[DFT-r2SCAN] KNO2 in P2_1/c: elastic constant C44 = 5.3 GPa, elastic constant C55 = 5.8 GPa, elastic constant C66 = 16.2 GPa, elastic constant C15 = 3.4 GPa, elastic constant C25 = -0.2 GPa, elastic constant C35 = 6.9 GPa
[DFT-r2SCAN] MgPd2As in Pnma (remark: metallic, and in good metals electrons carry most of the heat): B/G ratio = 3.21, longitudinal acoustic velocity = 4.58 km/s, shear sound velocity = 2.15 km/s, average elastic wave velocity vm = 2.42 km/s, Debye temperature (ΘD) = 282 K, glass limit of κ_lat = 0.76 W/m-K
[r2SCAN+U] LaVO3 in Imma: principal EFG component Vzz at the La site = -11.5 ×10²¹ V/m², asymmetry parameter η of the La EFG tensor = 0.91, La NQCC (absolute value) = 57.3 MHz, highest La NQR frequency = 11.2 MHz, principal EFG component Vzz at the V site = -5.99 ×10²¹ V/m², asymmetry parameter η of the V EFG tensor = 0.93
[DFT-r2SCAN] NiRhAs4 in P2_1/c: DOS at the Fermi level = 0.37 per eV per atom
[r2SCAN+rVV10] KYGeSe4 in P21: Se 4p orbital occupancy per atom = 4.6, centre of gravity of the occupied Se 4p states with respect to the top of the valence band = -1.86 eV
[r2SCAN+U] Li3Ni(CO3)(PO4) in P2_1/m: shortest C–O distance = 1.28 Å, shortest P–O distance = 1.53 Å, shortest Li–O distance = 1.89 Å, shortest Ni–O distance = 2.00 Å
[r2SCAN+rVV10] K3SbSe3 in P213: centre of gravity of the occupied Se 4p states with respect to the top of the valence band = -1.13 eV
[DFT-r2SCAN] BaPt2Zn in R-3m: average Bader volume per Ba atom = 28.1 Å^3, average Bader volume per Pt atom = 25.8 Å^3, average Bader volume per Zn atom = 16.0 Å^3
[DFT-r2SCAN] Ag2F5 in P-1: elastic constant C11 = 30.0 GPa, elastic constant C12 = 18.7 GPa, elastic constant C13 = 15.3 GPa, elastic constant C22 = 77.3 GPa, elastic constant C23 = 20.3 GPa, elastic constant C33 = 51.5 GPa
[r2SCAN shifted to the HSE06 gap] Sr2Cu(BO3)2 in C2/m: n∞ = 1.77, ion-clamped dielectric constant = 3.13, index of refraction n for 589 nm light = 1.80, optical birefringence (λ → ∞) = 0.173, birefringence Δn at 589 nm = 0.224, Abbe number Vd = 27
[DFT-r2SCAN] NiIr2Pt in P4mm, iridium-193 Mössbauer spectra: mean isomer shift δ with respect to metallic iridium = 0.13 mm/s
[DFT-r2SCAN] Ni14CuSn in Amm2: principal EFG component Vzz at the Cu site = 3.57 ×10²¹ V/m², asymmetry parameter η of the Cu EFG tensor = 0.57, Cu NQCC (absolute value) = 19.0 MHz, highest Cu NQR frequency = 10.0 MHz, principal EFG component Vzz at the Sn site = -4.48 ×10²¹ V/m², asymmetry parameter η of the Sn EFG tensor = 0.01
[DFT-HSE06] Na3BiO3 in I-43m: calculated VBM–CBM gap = 4.13 eV
[DFT-r2SCAN] quaternary Heusler CrFeCoGa in F-43m: compression modulus = 133 GPa
[DFT-r2SCAN] YZrSi in P4/nmm: principal EFG component Vzz at the Y site = -4.73 ×10²¹ V/m², asymmetry parameter η of the Y EFG tensor = 0.00, principal EFG component Vzz at the Zr site = -3.57 ×10²¹ V/m², asymmetry parameter η of the Zr EFG tensor = 0.00, Zr NQCC (absolute value) = 15.2 MHz, highest Zr NQR frequency = 4.56 MHz
[r2SCAN+rVV10 shifted to the HSE06 gap] C3H3Cu3I3N3 in Pnma: n∞ = 2.17, ion-clamped dielectric constant = 4.73, index of refraction n for 589 nm light = 2.57, optical birefringence (λ → ∞) = 0.028, birefringence Δn at 589 nm = 0.125, threshold energy for direct absorption of 1 per micrometer = 2.12 eV